Simulation summary

According to r2SCAN+rVV10 with HSE06 band edges, monolayer GaSe on Pt3Sn(111) (remark: this method failed a lab check: a barrier's change between two contacts, against spectra) has a φBn of 0.936 eV and a φBp of 2.052 eV. At the r2SCAN+rVV10 level, MoC(112̄0) [P6̄m2]/MgSiN₂(100) [Pna2₁] shows a closest atomic contact across the interface of 1.90 angstrom and a dipole potential step across the interface of 0.93 eV. At the r2SCAN+rVV10 level, HfZrO₄(102̄) [P2₁]/WC(112̄0) [P6̄m2] (remark: this method missed its lab check) shows a film-normal component of the film material's bulk static dielectric tensor of 20.7 and an optical dielectric constant of the film's bulk crystal along the film normal of 4.86. According to r2SCAN+rVV10 with dielectric-dependent hybrid r2SCAN band edges, the CdZnTe₂(112) [P4̄m2] [zincblende (110)]/AgAlTe₂(110) [I4̄2d] interface, coincidence cell 2 (remark: not checked against measurements) has a valence band offset Ev(CdZnTe₂) − Ev(AgAlTe₂) of 0.03 eV and a conduction band offset Ec(CdZnTe₂) − Ec(AgAlTe₂) of -0.45 eV. At the r2SCAN+rVV10 with HSE06 band edges level, the LaP(100) [Fm3̄m]/AgInTe₂(001) [I4̄2d] interface shows a valence band offset Ev(LaP) − Ev(AgInTe₂) of 0.03 eV and a conduction band offset Ec(LaP) − Ec(AgInTe₂) of -0.69 eV. At the r2SCAN+rVV10 level, Ag(111) on C(0001) (graphite structure) shows an interface distance d_int of 3.28 angstrom. At the DFT-r2SCAN level, Hf₃Al on an a-HfO₂ substrate (remark: a learned potential made the glass) shows a Φm of the separated electrode of 3.576 eV and an unrelaxed work of adhesion of 3.465 J m-2. According to r2SCAN+rVV10 with HSE06 band edges, F-43m GaSb(110) on Ia-3 Gd2O3(110) (remark: 4f levels left out) has a valence band offset Ev(GaSb) − Ev(Gd₂O₃) of 2.46 eV and a conduction band offset Ec(GaSb) − Ec(Gd₂O₃) of -2.32 eV. At the r2SCAN+rVV10 with HSE06 band edges level, LaMg₃(110) [Fm3̄m]/HgCdTe₂(112) [P4̄m2] [zincblende (110)] (remark: this method failed a lab check: a barrier's change between two metals on one substrate) shows a φBn of -0.51 eV and a φBp of 0.94 eV. At the DFT-r2SCAN level, crystalline Au on amorphous Al2O3 with 2 O/nm² between them (remark: a learned potential made the glass; this method failed its lab check) shows an effective workfunction Φ_eff of 5.960 eV. At the r2SCAN with HSE06 band edges level, a TiSi₂ contact on Si(001), with segregated Al (remark: this method failed its lab check) shows a φBn of 0.52 eV and a φBp of 0.60 eV. At the a dielectric-dependent hybrid + spin-orbit coupling level, the interface of KNbO₃ with KTaO₃ grown on SrTiO₃(001) shows a valence band offset Ev(KNbO₃) − Ev(KTaO₃) of 0.199 eV, a calculated band gap Eg of KNbO₃ of 2.983 eV and a calculated band gap Eg of KTaO₃ of 3.854 eV. At the r2SCAN+rVV10 level, Ba₂Nb₅O₉(001) [P4/mmm]/ScAlN₂(110) [Pmc2₁] [wurtzite (10-10)] shows a closest atomic contact across the interface of 1.91 angstrom and a dipole potential step across the interface of 0.61 eV. According to HSE06 + spin-orbit coupling, the interface of InₓGa₁₋ₓP (x = 0.75) with In₀.₂₅Al₀.₇₅As₀.₈₇₅P₀.₁₂₅ grown on GaAs(001) has a conduction band offset Ec(In₀.₂₅Al₀.₇₅As₀.₈₇₅P₀.₁₂₅) − Ec(In₀.₇₅Ga₀.₂₅P) of 0.245 eV, a valence band offset Ev(In₀.₇₅Ga₀.₂₅P) − Ev(In₀.₂₅Al₀.₇₅As₀.₈₇₅P₀.₁₂₅) of -0.028 eV, a calculated band gap Eg of In₀.₇₅Ga₀.₂₅P of 1.615 eV and a calculated band gap Eg of In₀.₂₅Al₀.₇₅As₀.₈₇₅P₀.₁₂₅ of 1.832 eV. At the DFT-r2SCAN level, an Er contact on β-Ga₂O₃(001) shows an interface energy of -6.68 J m-2. At the DFT-r2SCAN level, Sr on an a-HfO₂ substrate (remark: a learned potential made the glass) shows a Φm of the separated electrode of 2.540 eV. At the r2SCAN+rVV10 level, Sr(111) on Ga-ended Ti2GaC(0001) (211 MAX structure) shows an interfacial cleavage energy of 1.83 J m-2, an adhesion work (no more than twice the surface energy of the metal) of 0.86 J m-2, a θc of 0 degrees and an interface distance d_int of 2.40 angstrom. At the HSE06 + spin-orbit coupling level, the interface of HgₓMg₁₋ₓS (x = 0.125) with ZnₓCd₁₋ₓS (x = 0.4375) grown on GaAs(110) shows a conduction band offset Ec(Zn₀.₄₃₇₅Cd₀.₅₆₂₅S) − Ec(Hg₀.₁₂₅Mg₀.₈₇₅S) of -0.419 eV, a valence band offset Ev(Hg₀.₁₂₅Mg₀.₈₇₅S) − Ev(Zn₀.₄₃₇₅Cd₀.₅₆₂₅S) of -0.500 eV, a calculated band gap Eg of Hg₀.₁₂₅Mg₀.₈₇₅S of 3.422 eV and a calculated band gap Eg of Zn₀.₄₃₇₅Cd₀.₅₆₂₅S of 2.503 eV. According to r2SCAN+rVV10, TiSi₂(111) [Fddd]/KTaO₃(110) [Pm3̄m] (remark: this method failed a lab check: work of separation) has a work of separation (WoS) of 1.08 J m-2. According to a dielectric-dependent hybrid + spin-orbit coupling, β-Al0.5In0.25Ga1.25O3/β-Al0.25Ga1.75O3 on β-Al0.5In0.25Ga1.25O3(−201) has a conduction band offset Ec(β-Al₀.₂₅Ga₁.₇₅O₃) − Ec(β-Al₀.₅In₀.₂₅Ga₁.₂₅O₃) of -0.123 eV, a calculated band gap Eg of β-Al₀.₅In₀.₂₅Ga₁.₂₅O₃ of 5.127 eV and a calculated band gap Eg of β-Al₀.₂₅Ga₁.₇₅O₃ of 5.140 eV. According to r2SCAN with hybrid band edges, the interface between a-SiO₁.₄₅N₀.₃₆ and 3C-SiC (remark: a learned potential made the glass; this method failed its lab check) has an electron injection barrier of 3.567 eV and a hole injection barrier of 1.606 eV. At the DFT-HSE06 level, I-42d ZnSnAs2(101) on I-42d CdGeAs2(101), fit 2 (remark: not checked against measurements) shows a valence band offset Ev(ZnSnAs₂) − Ev(CdGeAs₂) of 0.02 eV and a conduction band offset Ec(ZnSnAs₂) − Ec(CdGeAs₂) of 0.23 eV. At the r2SCAN+rVV10 with HSE06 band edges level, C2/m NbSb2(10-1) on I-42d CuPN2(110) (remark: this method failed a lab check: a barrier's change between two metals on one substrate) shows a φBn of 2.13 eV and a φBp of 1.16 eV. According to DFT-r2SCAN, V3Ge on AlGaN2(10-10) has an interface energy of 1.81 J m-2.